PET-OMat-S (machine-learned potential) run on ordered ZnSe0.5S0.5 (#115) finished: mixing energy relative to ZnS and ZnSe in the F-43m structure = 10.06 meV per atom
r2SCAN run on MoRu (P-6m2), (11-20) surface, 5.5 Å film finished: work function Φ = 4.37 eV
PBEsol run on ordered Sn0.25Ge0.75Te (#8), neutral missing Te atom (VTe) (site 1 of 3), calculated in a cell of 24 atoms finished: mean radial displacement of the defect's first coordination shell (positive outward) = -0.594 Å, max. displacement of host atoms = 3.099 Å
PBEsol run on Pb, (0001) film, about 12 Å thick, with Cd for the outermost Pb finished: work function Φ = 3.80 eV
PBE run on AuSb2(001) surface (#205), 10.2 Å thick film finished: calculated band-gap energy = 0.00 eV; vs measured: bulk AuSb2 (Pa-3): band gap 0 eV (a metal, no gap)
PET-OMat-S+D3(BJ) (machine-learned potential) run on In5AlP6 (#115), neutral Al-on-In antisite (AlIn) (site 3 of 3), 24-atom cell, μi = μi(pure element) finished: energy of formation = -0.75 eV
PET-OMAD-S (machine-learned potential) run on TiNb2N3 (#63) finished: lowest optical-branch frequency at the BZ center (negative for an imaginary mode) = 167.8 cm-1
PBE run on Zr2CAl MAX phase (#194) finished: near-Fermi-level density of states (DOS, window half-width ≈ 0.2 eV) = 0.327 states/eV per atom